Simulation summary

TaAsO4 (Pc)
functional: r²SCAN
average partial charge on tantalum by Bader partitioning: 3.01 e
average partial charge on arsenic by Bader partitioning: 1.90 e
average partial charge on oxygen by Bader partitioning: -1.23 e